Simulation summary

When the reaction Hf(NMe2)4 → Hf(NMe2)3* + NMe2* (Hf(NMe2)4 = tetrakis(dimethylamido)hafnium) at a full inhibitor layer of pyridine (bound by pyridine → C5H4N* + H*; 2.0 per nm²) on a-MoO₃ surface (4.1 OH nm⁻²) representing the native oxide of molybdenum (1.46 nm² supercell) is calculated with optB88-vdW//r2SCAN+rVV10 (remark: not checked against measurements; a surface atom is drawn up, over an unknown barrier; from a constrained structure, not a true saddle; its electronic state is in doubt; one patch of a glass that a learned potential made), the transition-state energy relative to the separated reactants is -1.20 eV, the barrier height measured from the adsorbed state is 0.12 eV and the ΔE‡ shift of the TS level by the inhibitor (inhibited − uninhibited, best site on each) is 0.17 eV.

We ran HSE06-D3(BJ)//r2SCAN+rVV10 on the reaction Ru(tmm)(CO)3 → Ru(tmm)(CO)2* + CO (Ru(tmm)(CO)3 = tricarbonyl(trimethylenemethane)ruthenium) at a full inhibitor layer of aniline (bound by aniline + OH* → C6H6N* + H2O; 4.3 per nm²) on amorphous InGaZnO₄ surface bearing 6.9 OH groups per nm² (1.16 nm² supercell) (remark: not checked against measurements; from a constrained structure, not a true saddle; its electronic state is in doubt; one patch of a glass that a learned potential made; the slab has a lower form) and found that its transition-state energy relative to the separated reactants is 4.45 eV, its barrier height measured from the adsorbed state is 5.01 eV and its ΔE‡ shift of the TS level by the inhibitor (inhibited − uninhibited, best site on each) is 3.73 eV.

When the reaction Hf(MeCp)2Me2 → C14H19Hf* + H* (by C-H scission; Hf(MeCp)2Me2 = dimethylbis(methylcyclopentadienyl)hafnium) at a full inhibitor layer of (dimethylamino)trimethylsilane (bound by SiMe3(NMe2) → SiC5H14N* + ½ H2; 2.0 per nm²), less one molecule per cell, on bare W(110) slab (1.48 nm² supercell) is calculated with r2SCAN+rVV10 (remark: not checked against measurements; other bonds change too), the transition-state energy relative to the separated reactants is -2.45 eV, the ΔE‡ shift of the TS level by the inhibitor (inhibited − uninhibited, best site on each) is 0.15 eV and the reaction energy from the separated reactants to the adsorbed products is -3.21 eV.

We ran HSE06-D3(BJ)//r2SCAN+rVV10 on the reaction O-H* + MoO2(acac)2 → O-MoO2(acac)* + Hacac (MoO2(acac)2 = bis(acetylacetonato)dioxomolybdenum) at a full inhibitor layer of aniline (bound by aniline + OH* → C6H6N* + H2O; 4.5 per nm²), less one molecule per cell, on amorphous Al₂O₃ surface bearing 7.2 OH groups per nm² (1.11 nm² supercell) (remark: not checked against measurements; a higher saddle may lie on the way; one patch of a glass that a learned potential made; the slab has a lower form; the top may be a constrained point on the way into the layer) and found that its transition-state energy relative to the separated reactants is 3.07 eV.

We ran rev-vdW-DF2//r2SCAN+rVV10 on the reaction [C6H5N]H* + Hf(NMe2)4 → [C6H5N]Hf(NMe2)3* + HNMe2 (Hf(NMe2)4 = tetrakis(dimethylamido)hafnium) at a full inhibitor layer of aniline (bound by aniline → C6H6N* + ½ H2; 4.0 per nm²) on Ru(0001)-(2×2)-O (0.25 ML, hcp sites) (1.76 nm² supercell) (remark: not checked against measurements; from a constrained structure, not a true saddle) and found that its transition-state energy relative to the separated reactants is 3.78 eV and its barrier height measured from the adsorbed state is 4.39 eV.

We ran optB88-vdW//r2SCAN+rVV10 on the reaction Ru(EtCp)2 → C14H17Ru* + H* (by C-H scission, on the surface's metal atoms; Ru(EtCp)2 = bis(ethylcyclopentadienyl)ruthenium) at a full inhibitor layer of aniline (bound by aniline → C6H6N* + ½ H2; 3.9 per nm²) on Mo(110) with a (2×1) array of threefold-coordinated O adatoms at a coverage of 0.5 ML (1.82 nm² supercell) (remark: not checked against measurements) and found that its transition-state energy relative to the separated reactants is 2.48 eV, its barrier height measured from the adsorbed state is 3.34 eV, its ΔE‡ shift of the TS level by the inhibitor (inhibited − uninhibited, best site on each) is 2.86 eV and its reaction energy from the separated reactants to the adsorbed products is 2.03 eV.

We ran rev-vdW-DF2//r2SCAN+rVV10 on the reaction [C10H22Si]H* + RuO4 → [C10H22Si]ORuO2(OH)* at a full inhibitor layer of (dimethylamino)dimethyl(octyl)silane (bound by SiMe2(nOct)(NMe2) + H* → SiC10H23* + C2H7N; 2.8 per nm²) on amorphous SiO₂ surface bearing 4.1 OH groups per nm² (1.45 nm² supercell) (remark: not checked against measurements; one patch of a glass that a learned potential made; the reference layer relaxed to a lower form; the slab has a lower form) and found that its transition-state energy relative to the separated reactants is 0.54 eV, its barrier height measured from the adsorbed state is 1.03 eV and its reaction energy from the separated reactants to the adsorbed products is -0.95 eV.

We ran optB88-vdW//r2SCAN+rVV10 on the reaction [C4H9O3P]H* + Ru(EtCp)2 → [C4H9O3P]Ru(EtCp)* + EtCpH (Ru(EtCp)2 = bis(ethylcyclopentadienyl)ruthenium) at a full inhibitor layer of butylphosphonic acid (bound by BuPO3H2 → PC4H10O3* + ½ H2; 5.4 per nm²) on bare Co(0001) slab (1.47 nm² supercell) (remark: not checked against measurements; from a constrained structure, not a true saddle) and found that its transition-state energy relative to the separated reactants is 7.32 eV and its barrier height measured from the adsorbed state is 7.98 eV.

We ran r2SCAN+rVV10 on the reaction O-H* + MoCl5 → O-MoCl4* + HCl at a full inhibitor layer of trimethoxy(propyl)silane (bound by Si(nPr)(OMe)3 + H* → SiC5H13O2* + CH4O; 1.6 per nm²), less one molecule per cell, on amorphous Ta2O5 with 4.7 OH per nm² (1.27 nm² cell) (remark: not checked against measurements; one patch of a glass that a learned potential made; the slab has a lower form) and found that its transition-state energy relative to the separated reactants is -0.91 eV, its barrier height measured from the adsorbed state is 0.50 eV, its ΔE‡ shift of the TS level by the inhibitor (inhibited − uninhibited, best site on each) is 1.24 eV, its reaction energy from the separated reactants to the adsorbed products is -1.45 eV and its reaction energy between isolated reactants and isolated products is -1.21 eV.

We ran optB88-vdW//r2SCAN+rVV10 on the reaction N-H* + RuO4 → N-RuO3(OH)* (with one of the surface's N pulled off it and onto the Ru in the product's settled form) on aminated m-HfO₂(001) (3.8 μ-NH₂ and 3.8 μ-OH per nm²) (1.06 nm² supercell) (remark: r2SCAN+rVV10 missed its lab check on barriers; the slab has a lower form) and found that its transition-state energy relative to the separated reactants is 0.74 eV.

We ran rev-vdW-DF2//r2SCAN+rVV10 on the reaction Hf(NMe2)4 → C8H23HfN4* + H* (by C-H scission; Hf(NMe2)4 = tetrakis(dimethylamido)hafnium) at a full inhibitor layer of butyltrihydroxysilane (bound by Si(nBu)(OH)3 → SiC4H11O3* + ½ H2; 5.4 per nm²) on bare Cu(111) (1.48 nm² cell) (remark: not checked against measurements; a surface atom is drawn up, over an unknown barrier; from a constrained structure, not a true saddle; the reference layer relaxed to a lower form) and found that its transition-state energy relative to the separated reactants is 2.70 eV and its barrier height measured from the adsorbed state is 3.16 eV.

When the reaction O-H* + HfCl4 → O-HfCl3* + HCl at a full inhibitor layer of (dimethylamino)trimethylsilane (bound by SiMe3(NMe2) + H* → SiC3H9* + C2H7N; 2.3 per nm²) on hydroxylated rutile SnO2(110), with 4.7 terminal OH and 4.7 bridging OH per nm² (1.29 nm² cell) is calculated with HSE06-D3(BJ)//r2SCAN+rVV10 (remark: not checked against measurements; from a constrained structure, not a true saddle; sensitive to the slab's thickness), the transition-state energy relative to the separated reactants is 1.19 eV, the barrier height measured from the adsorbed state is 1.61 eV and the ΔE‡ shift of the TS level by the inhibitor (inhibited − uninhibited, best site on each) is 2.46 eV.

When the reaction [C6H6N]* + Ru(EtCp)2 → EtCp* + [C6H6N]Ru(EtCp) (Ru(EtCp)2 = bis(ethylcyclopentadienyl)ruthenium) at a full inhibitor layer of aniline (bound by aniline + OH* → C6H6N* + H2O; 3.3 per nm²) on hydroxylated hexagonal La2O3(0001), with 10.0 OH per nm² (1.20 nm² cell) is calculated with ωB97M-V//r2SCAN+rVV10 (remark: not checked against measurements; from a constrained structure, not a true saddle; the slab has a lower form; the surface has many forms, and lower ones may exist), the transition-state energy relative to the separated reactants is 4.92 eV and the barrier height measured from the adsorbed state is 5.84 eV.

When the reaction O-H* + MoO2Br2 → O-MoO2Br* + HBr on disordered RuO2 layer on Ru(0001), with 3.8 OH per nm² (a model of ruthenium's native oxide) (1.57 nm² cell) is calculated with r2SCAN+rVV10 (remark: this method missed its lab check on barriers; one patch of a glass that a learned potential made), the transition-state energy relative to the separated reactants is -1.20 eV.

We ran optB88-vdW//r2SCAN+rVV10 on the reaction [C9H21NO3Si]H* + HfCl4 → [C9H21NO3Si]HfCl3* + HCl at a full inhibitor layer of (3-aminopropyl)triethoxysilane (bound by APTES → SiC9H22NO3* + H*; 1.7 per nm²) on amorphous Si₃N₄ surface with 4.3 NH₂ nm⁻² and 4.3 NH nm⁻² (1.16 nm² supercell) (remark: not checked against measurements; from a constrained structure, not a true saddle; its edge-sharing tetrahedra may be unusually reactive; one patch of a glass that a learned potential made; the products lie above the transition state; the reference layer relaxed to a lower form; the slab has a lower form) and found that its transition-state energy relative to the separated reactants is -0.17 eV.

We ran r2SCAN+rVV10 on the reaction [C12H28NSi]* + Ru(EtCp)2 → EtCp* + [C12H28NSi]Ru(EtCp)* (Ru(EtCp)2 = bis(ethylcyclopentadienyl)ruthenium) at a full inhibitor layer of (dimethylamino)dimethyl(octyl)silane (bound by SiMe2(nOct)(NMe2) → SiC12H28N* + ½ H2; 1.1 per nm²), less one molecule per cell, on TiN(100) (clean surface) (1.78 nm² supercell) (remark: not checked against measurements; from a constrained structure, not a true saddle; its electronic state is in doubt) and found that its transition-state energy relative to the separated reactants is 4.15 eV and its barrier height measured from the adsorbed state is 5.43 eV.